Task: estimate the ωB97X-D3(BJ) result for the transition state of the gas-phase protolysis GeH4 + (CH3)3CNH2 → GeH3NHC(CH3)3 + H2 (singlet path).
Answer: length of the forming H–H bond 1.20 angstrom and H-H Mayer bond order (forming bond) 0.49